Simulation summary

an independent-particle absorption spectrum (r²SCAN, shifted to HSE06's gap) gives Cs2InAlF6 (cesium indium aluminum fluoride) in Fm-3m (gap: HSE06, wavelength: 193, thickness: 500) a calculated offset of the absorption edge above Eg of 0.24 eV, a spread of the absorption onset energy E_onset between polarisations of 0.00 eV, an optical absorption coefficient α at 193 nm of 119.85 per μm, a maximum theoretical power conversion efficiency (PCE) of a solar absorber layer 500 nm thick of 0.0 %, an optical constant n at 193 nm of 0.060 and a birefringence Δn at 193 nm of 0.000.
an independent-particle absorption spectrum (r²SCAN, shifted to HSE06's gap) gives NaSbF6 in Fm-3m (gap: HSE06, wavelength: 589, thickness: 500) a calculated offset of the absorption edge above Eg of 0.71 eV, a spread of the absorption onset energy E_onset between polarisations of 0.00 eV, an optical absorption coefficient α at 589 nm of 0.00 per μm, a maximum theoretical power conversion efficiency (PCE) of a solar absorber layer 500 nm thick of 0.0 %, an optical constant n at 589 nm of 1.33 and a birefringence Δn at 589 nm of 0.000.